Simulation summary

Crystal; Symmetry; System; Theory; Remark; Result
Zn₂MnTeO₆; C2/c, monoclinic; at 300 K; r2SCAN+U; -; "median free path (heat carriers) 100 nm; median speed (heat carriers) 2.9 km/s; median lifetime (heat carriers) 26 ps"
Sr2DyNbO6; P21/c; -; DFT-r2SCAN; -; "rms displacement at 298 K (Sr, a) 0.087 Å; rms displacement at 298 K (Sr, b) 0.089 Å; rms displacement at 298 K (Sr, c) 0.088 Å; rms displacement at 298 K (Dy, a) 0.063 Å; rms displacement at 298 K (Dy, b) 0.062 Å; rms displacement at 298 K (Dy, c) 0.064 Å"
ZrGeO₄; I4₁/amd, tetragonal; conduction electrons; r2SCAN + SOC; -; "Seebeck coefficient at 600 K (doping 1e+18 per cm³) -574 μV/K; Seebeck coefficient at 600 K (doping 1e+19 per cm³) -379 μV/K; Seebeck coefficient at 600 K (doping 1e+20 per cm³) -206 μV/K; Seebeck coefficient at 600 K (doping 1e+21 per cm³) -129 μV/K"
HfSnO4; I-4m2; -; DFT-r2SCAN; signs depend on the cell's orientation; "piezoelectric strain coefficient (d15) 1.9 pC/N; piezoelectric strain coefficient (d31) -1.1 pC/N"
Ta4Nb; I4/m; -; DFT-r2SCAN; -; "plasma energy 7.8 eV; root mean square Fermi speed 0.58 ×10⁶ m/s; states of both spins at Fermi level 1.27 per eV per atom; electron phonon coupling lambda 1.10; transport electron phonon coupling 1.04; phonon energy below which half of the transport coupling lies 13 meV"
CaAsO3; P-1; holes; r2SCAN + SOC; -; "Seebeck coefficient at 900 K (doping 1e+18 per cm³) 785 μV/K; Seebeck coefficient at 900 K (doping 1e+19 per cm³) 586 μV/K; Seebeck coefficient at 900 K (doping 1e+20 per cm³) 388 μV/K; Seebeck coefficient at 900 K (doping 1e+21 per cm³) 188 μV/K"
Cs₂MnS₂; Ibam, orthorhombic; -; r2SCAN+rVV10; without LO-TO splitting; top optical phonon 301 cm-1
AgCrZrS₄; Imma, orthorhombic; -; r2SCAN and PBEsol+U; -; "electronic permittivity 11.5; ionic permittivity 17.8; refractive index 3.39; birefringence 0.084; reflectance below the gap 0.296; electronic polarisability 26.7 Å³ per formula unit"